Simulation summary

orthorhombic FeCo (space group Pmma) by DFT (r2SCAN) → magnetization M 2.10 μB per atom; vs measured: FeCo (CsCl type (B2), Pm-3m): saturation moment per atom 2.35 μB (atomically ordered)
orthorhombic Zr₂VN₃ (space group Immm) by DFT-PBEsol → magnetization M 0.19 μB per atom
NbRh, (001)-oriented film, approx. thickness 11 Å, V instead of the outermost Nb by BLYP → magnetization M 0.26 μB per atom
trigonal AcCuTeO₆ (space group P312), (11-20) face, 10.4 Å thick film by DFT-PBEsol → magnetization M 0.11 μB per atom